Simulation summary

Within AM05, the (11-20) surface of LaZnSi (P-6m2) (23.0 Å film) is found to have a work function φ of 2.91 eV.
A neutral Gd-on-Cu antisite in GdMn4Cu3O12 (Im-3) (40-atom cell) was studied in PBEsol, where its average outward breathing displacement of the defect's nearest neighbours equals 0.213 Å and its largest atomic shift in the host crystal equals 0.216 Å.
Within PBEsol, an indium atom occupying a germanium lattice site (In_Ge) in germanium oxide (Pnma, no. 62) (sublattice concentration 1/8) is found to have a substitution energy of 2.99 eV.
A (001)-oriented surface of Ti-Cu-Al compound Ti2CuAl (P21/m, no. 11) (15.0 Å thick) was studied in r2SCAN, where its electronic density of states near the Fermi level (within about 0.2 eV) equals 1.181 states/eV per atom.
A neutral selenium-on-sulfur antisite (Se_S) in TaW3S2Se6 (P-6m2, no. 187) (48-atom supercell, elemental reference states) was studied in optPBE-vdW (remark: doubtful: it includes the strain energy of another functional's geometry), where its ΔE_f equals 0.58 eV.
The (001) surface of AgInSn3 (C2/m) (11.6 Å film) was studied in r2SCAN+SOC, where its electronic density of states near the Fermi level (within about 0.2 eV) equals 0.377 states/eV per atom.
Ag substituting for Cd (site 2 of 2) in Cd2InAl3O8 (Cm) (1 in 4) was studied in r2SCAN+D3(BJ), where its net spin magnetization integrated over the cell equals 1 μ_B and its maximum site-projected spin moment equals 0.316 μ_B.
the Co-Ni-Cu compound Co5NiCu2 (Pmm2, no. 25) was studied in AM05, where its electronic density of states near the Fermi level (within about 0.4 eV) equals 1.150 states/eV per atom, its spin polarisation near the Fermi level equals -65.43 % and its maximum site-projected spin moment equals 1.593 μ_B.